When PdNiInBi (P4mm, No. 99) is calculated with rMS-RPBEl, the D(E) averaged from about 0.2 eV below to about 0.2 eV above E_F is 0.426 states/eV per atom and the average Fermi velocity is 5.621 10⁵ m/s. We ran MACE-MPA-0 (machine-learned potential) on Nb2Fe3Co (R-3m, No. 166) and found that its C44 is 43.88 GPa, its polycrystalline Poisson's ratio ν (Hill average) is 0.364, its longitudinal sound speed in the polycrystalline material is 5.243 km/s, its shear sound speed (polycrystalline) is 2.426 km/s and its θ_D from the mean sound velocity is 344.3 K. When ZnSiO3 (amorphous) is measured, the refractive index is 1.65 (at 589 nm). We ran PBEsol on ZnSiO3 (R3c, No. 161) and found that its wavenumber of the lowest-lying optical phonon at the Brillouin zone centre (negative if imaginary) is 102.7 cm⁻¹, its ε_∞ (isotropic average) is 4.025, its directionally averaged long-wavelength refractive index is 2.006 and its birefringence Δn (n_e − n_o) is -0.024. We ran r2SCAN+D3(BJ) on Ga2TeS (P-3m1) (P-3m1 order with 17% unlike pairs) and found that its formation enthalpy is -0.54 eV/atom.